{"compound": "w-ZnO with 8.33% Al and 4.17% compensating vacancies on the cation sublattice", "system": "fully relaxed, one Zn₄₂Al₄O₄₈ SQS, uniform switching through the layered hexagonal (P6_3/mmc) structure", "method": "DFT (PBEsol)", "remark": "not checked against measurements", "polarization switching barrier [meV per formula unit]": 91.5, "total energy change on polarization reversal with the dopant configuration frozen [meV per formula unit]": 0.1}
{"compound": "polar Pca2₁ phase of HfO₂ with 3.12 cat.% Ba and 3.12 cat.% Mo", "system": "stress-free, one SQS (Hf₃₀BaMoO₆₄), homogeneous switching, polar layers become spacers and spacers become polar", "method": "DFT (PBEsol)", "remark": "not checked against measurements; the band's highest image may be no saddle", "polarization switching barrier [meV per formula unit]": 58.2}
{"compound": "polar orthorhombic (Pca21) Hf₀.₅Zr₀.₅O₂ with Ho on 6.25% of the cation sites and compensating vacancies on 1.56% of the O sites", "system": "stress-free, one SQS (Hf₁₅Zr₁₅Ho₂O₆₃), homogeneous switching, polar layers become spacers and spacers become polar", "method": "HSE06 on r²SCAN+rVV10 geometries", "remark": "not checked against measurements", "polarization switching barrier [meV per formula unit]": 46.4}
{"compound": "wurtzite ZnO doped with 25% Cd on the cation sites", "system": "(0001) film, equibiaxial strain +3%, one SQS realization (Zn₃₆Cd₁₂O₄₈), lowest unconstrained path found for polarization switching in 48 f.u.", "method": "DFT (PBEsol)", "remark": "not checked against measurements", "polarization switching barrier [meV per formula unit]": 40.2}
{"compound": "Pca2₁ HfO₂ with 12.5% Ce on the cation sites", "system": "(111)-oriented film at 0% epitaxial strain, biaxial, one Hf₂₈Ce₄O₆₄ special quasirandom structure, uniform switching through the t-phase", "method": "DFT (PBEsol)", "remark": "not checked against measurements", "polarization switching barrier [meV per formula unit]": 54.3, "total energy change on polarization reversal with the dopant configuration frozen [meV per formula unit]": 3.3, "Ps along c (ΔP/2) [μC cm⁻²]": 48.7}
{"compound": "polar orthorhombic (Pca21) ZrO2 with Eu on 6.25% of the cation sites and compensating vacancies on 1.56% of the O sites", "system": "stress-free, one quasi-random Zr30Eu2O63 cell, lowest unconstrained path found for polarization reversal in 32 formula units", "method": "r²SCAN+rVV10", "remark": "not checked against measurements", "polarization switching barrier [meV per formula unit]": 14.8}
{"compound": "polar orthorhombic (Pca21) HfO₂ with Gd on 6.25% of the cation sites and compensating vacancies on 1.56% of the O sites", "system": "(111) film, equibiaxial strain +3%, one SQS realization (Hf₃₀Gd₂O₆₃), lowest unconstrained path found for polarization switching in 32 f.u.", "method": "r2SCAN meta-GGA", "remark": "not checked against measurements", "polarization switching barrier [meV per formula unit]": 21.2}
{"compound": "wurtzite GaN doped with 33.3% Gd on the cation sites", "system": "(0001) film, -1% biaxial strain, Ga₃₂Gd₁₆N₄₈ SQS cell, homogeneous polarization switching via the h-BN-like structure", "method": "r²SCAN+rVV10", "remark": "not checked against measurements", "polarization switching barrier [meV per formula unit]": 389.2, "total energy change on polarization reversal with the dopant configuration frozen [meV per formula unit]": 1.9}